We ran r2SCAN meta-GGA on Rb2SeCl4IBr (I4mm) (remark: doubtful: the cell and its end members may not have kept one structure) and found that its energy of mixing ΔE_mix (reference states: Rb2SeCl4Br2 and Rb2SeCl4I2, both in space group I4/mmm) is 4.611 meV atom⁻¹.